DFT results

Within DFT (r2SCAN), Au2InAlTe4 in I-4 is found to have a frequency of the lowest Γ-point optical mode (negative values denote imaginary frequencies) of 16.60 1/cm. Within DFT (r2SCAN), Mg2Cd2HgTe5 in R3m (-3.6% biaxial strain in the (0001) plane) is found to have a frequency of the lowest Γ-point optical mode (negative values denote imaginary frequencies) of 17.03 1/cm. rhombohedral perovskite CsGeBr3 was studied in DFT-PBEsol, where its frequency of the lowest Γ-point optical mode (negative values denote imaginary frequencies) equals 40.46 1/cm. Within DFT-PBEsol, AuAsS in Pnma is found to have a frequency of the lowest Γ-point optical mode (negative values denote imaginary frequencies) of 17.62 1/cm.